With PBE0-D3(BJ)//ωB97X-D3(BJ), we obtain for the gas-phase ion-pair formation e⁻ + GaH3(py) → GaH2(py)⁺ + H⁻ + e⁻ (py: pyridine) (remark: not checked against measurements) a 0 K thermochemical threshold energy of 7.87 eV.
Calculations on the gas-phase dissociative ionization e⁻ + W(CO)2(N2) → W(CO)2 + N2⁺ + 2 e⁻ with r2SCAN-D4//ωB97X-D3(BJ) (remark: not checked against measurements) yield a 0 K thermochemical threshold energy of 17.20 eV.
With CCSD(T)//ωB97X-D3(BJ), we obtain for dissociative electron attachment to gas-phase WO₂I₂ yielding WO₂I⁻ + I (remark: not checked against measurements; some of this molecule's thresholds have a large triples correction; includes a large, rough spin-orbit shift) a 0 K thermochemical threshold energy of 0.57 eV.
Calculations on Br-atom loss on electron ionization of gaseous ReOBr (products: ReO⁺ + Br + 2 e⁻) with CCSD(T)//ωB97X-D3(BJ) (remark: not checked against measurements; some of this molecule's thresholds have a large triples correction; a ground state's spin is unsure) yield a 0 K thermochemical threshold energy of 12.49 eV.
Calculations on the gas-phase dissociative ionization e⁻ + ZnCl2(SMe2) → ZnCl(SMe2) + Cl⁺ + 2 e⁻ with r2SCAN-D4//ωB97X-D3(BJ) (remark: not checked against measurements) yield a 0 K thermochemical threshold energy of 17.58 eV.
Calculations on the gas-phase dissociative electron attachment e⁻ + TeCl(NHMe) → Te(NHMe) + Cl⁻ with r2SCAN-D4//ωB97X-D3(BJ) (remark: not checked against measurements) yield a 0 K thermochemical threshold energy of -0.81 eV.
Calculations on the gas-phase dissociative electron attachment e⁻ + HfCpMe → HfCp⁻ + CH3 with ωB97M-V//ωB97X-D3(BJ) (remark: not checked against measurements; unsure, as CCSD(T) disagrees; spin-contaminated) yield a 0 K thermochemical threshold energy of 2.91 eV.
Calculations on the gas-phase dissociative ionization e⁻ + TiMeF → TiF⁺ + CH3 + 2 e⁻ with CCSD(T)//ωB97X-D3(BJ) (remark: not checked against measurements) yield a 0 K thermochemical threshold energy of 9.77 eV.
With B2GP-PLYP-D3(BJ)//ωB97X-D3(BJ), we obtain for electron-impact cracking of CH₂=NH gas to H⁺ + HCNH + 2e⁻ (parent molecule: methanimine) (remark: this method's mean absolute error is over its lab check's limit) a 0 K thermochemical threshold energy of 17.54 eV.
With ωB97M-V//ωB97X-D3(BJ), we obtain for the gas-phase dissociative electron attachment e⁻ + RhMe3 → RhMe2⁻ + CH3 (remark: not checked against measurements) a 0 K thermochemical threshold energy of 1.55 eV.
Calculations on the gas-phase dissociative electron attachment e⁻ + SiH3(nBu) → SiH3⁻ + nBu with B2GP-PLYP-D3(BJ)//ωB97X-D3(BJ) (remark: not checked against measurements) yield a 0 K thermochemical threshold energy of 2.31 eV.
With B2GP-PLYP-D3(BJ)//ωB97X-D3(BJ), we obtain for I-atom loss on electron ionization of gaseous IrI(CO)₂ (products: Ir(CO)₂⁺ + I + 2 e⁻) (remark: not checked against measurements; a ground state's spin is unsure) a 0 K thermochemical threshold energy of 11.47 eV.
With CCSD(T)//ωB97X-D3(BJ), we obtain for the gas-phase ion-pair formation e⁻ + SnMe(NH2)3 → SnMe(NH2)2⁺ + NH2⁻ + e⁻ (remark: not checked against measurements) a 0 K thermochemical threshold energy of 8.82 eV.
With ωB97M-V//ωB97X-D3(BJ), we obtain for the gas-phase dissociative electron attachment e⁻ + BMe2(O2CH) → BMe2 + O2CH⁻ (remark: not checked against measurements) a 0 K thermochemical threshold energy of 2.29 eV.
With B2GP-PLYP-D3(BJ)//ωB97X-D3(BJ), we obtain for the gas-phase dissociative ionization e⁻ + Co(MeCp)2 → Co(MeCp)⁺ + MeCp + 2 e⁻ (remark: not checked against measurements) a 0 K thermochemical threshold energy of 10.69 eV.
Calculations on dissociative electron attachment to gas-phase SnCl₂I yielding I⁻ and SnCl₂ with PBE0-D3(BJ)//ωB97X-D3(BJ) (remark: not checked against measurements) yield a 0 K thermochemical threshold energy of -2.07 eV.
Calculations on the gas-phase ion-pair formation e⁻ + ZnMe(SiMe3) → ZnMe⁻ + SiMe3⁺ + e⁻ with B2GP-PLYP-D3(BJ)//ωB97X-D3(BJ) (remark: not checked against measurements) yield a 0 K thermochemical threshold energy of 8.26 eV.
With r2SCAN-D4//ωB97X-D3(BJ), we obtain for the gas-phase dissociative electron attachment e⁻ + P(O)H2 → PH2⁻ + O (remark: not checked against measurements) a 0 K thermochemical threshold energy of 3.63 eV.
Calculations on the gas-phase ion-pair formation e⁻ + Ti(NEtMe)2 → Ti(NEtMe)⁻ + NEtMe⁺ (rearranged) + e⁻ with PBE0-D3(BJ)//ωB97X-D3(BJ) (remark: not checked against measurements) yield a 0 K thermochemical threshold energy of 8.18 eV.
With CCSD(T)//ωB97X-D3(BJ), we obtain for dissociative electron ionisation of isolated ZnF(NH₂) (products: ZnF, NH₂⁺, 2 e⁻) (remark: not checked against measurements) a 0 K thermochemical threshold energy of 14.75 eV.
With ωB97M-V//ωB97X-D3(BJ), we obtain for I-atom loss on electron ionization of gaseous SiOI₂ (products: SiOI⁺ + I + 2 e⁻) (remark: not checked against measurements) a 0 K thermochemical threshold energy of 11.33 eV.
Calculations on the gas-phase ion-pair formation e⁻ + Ir(acac)(chd) → Ir(acac)⁻ + chd⁺ + e⁻ (acac: acetylacetonato, chd: 1,3-cyclohexadiene) with B2GP-PLYP-D3(BJ)//ωB97X-D3(BJ) (remark: not checked against measurements; a ground state's spin is unsure) yield a 0 K thermochemical threshold energy of 11.98 eV.
With ωB97M-V//ωB97X-D3(BJ), we obtain for the gas-phase dissociative ionization e⁻ + GeCl2(NCMe) → GeCl2 + MeCN⁺ + 2 e⁻ (NCMe: acetonitrile) (remark: not checked against measurements) a 0 K thermochemical threshold energy of 12.34 eV.
Calculations on the gas-phase dissociative ionization e⁻ + TiCp(OH) → Ti(OH)⁺ + Cp + 2 e⁻ with CCSD(T)//ωB97X-D3(BJ) (remark: not checked against measurements) yield a 0 K thermochemical threshold energy of 11.33 eV.
Calculations on the gas-phase dissociative electron attachment e⁻ + NiHBr → NiH + Br⁻ with ωB97M-V//ωB97X-D3(BJ) (remark: not checked against measurements) yield a 0 K thermochemical threshold energy of -0.48 eV.
With PBE0-D3(BJ)//ωB97X-D3(BJ), we obtain for the gas-phase dissociative electron attachment e⁻ + Hf(tBu)Cl3 → HfCl3⁻ + tBu (remark: not checked against measurements) a 0 K thermochemical threshold energy of 1.65 eV.
Calculations on dissociative electron attachment to gas-phase SiF(OSiH₃) yielding F⁻ and Si(OSiH₃) with CCSD(T)//ωB97X-D3(BJ) (remark: not checked against measurements) yield a 0 K thermochemical threshold energy of 3.21 eV.
Calculations on the gas-phase dissociative electron attachment e⁻ + VCl → V⁻ + Cl with ωB97M-V//ωB97X-D3(BJ) (remark: not checked against measurements) yield a 0 K thermochemical threshold energy of 3.82 eV.
With ωB97M-V//ωB97X-D3(BJ), we obtain for electron-impact ion-pair formation from gas-phase Mg(SiH₃)Cl yielding MgCl⁺ and SiH₃⁻ (remark: not checked against measurements) a 0 K thermochemical threshold energy of 8.80 eV.
Calculations on the gas-phase dissociative electron attachment e⁻ + WPhCl5 → WPhCl4⁻ + Cl with PBE0-D3(BJ)//ωB97X-D3(BJ) (remark: not checked against measurements) yield a 0 K thermochemical threshold energy of -1.09 eV.
With ωB97M-V//ωB97X-D3(BJ), we obtain for the NCl + O⁺ + 2e⁻ channel in the electron ionization of gas-phase ClNO (remark: not checked against measurements) a 0 K thermochemical threshold energy of 19.06 eV.
Calculations on the NiO + I⁺ + 2e⁻ channel in the electron ionization of gas-phase NiOI with ωB97M-V//ωB97X-D3(BJ) (remark: not checked against measurements; includes a large, rough spin-orbit shift) yield a 0 K thermochemical threshold energy of 12.59 eV.